Crystal  Symmetry  System  Method  Atomic magnetic moment of magnesium [Bohr magnetons]  Ω$_{rel}$ [Å3]  Nearest Mg–Si separation [Å]  Nearest Mg–Mo separation [Å]
MoSi$_{2}$  I4/mmm  one extra Mg atom, having taken the site of one Si, which it pushed off  r2SCAN  0  23.5  2.60  2.67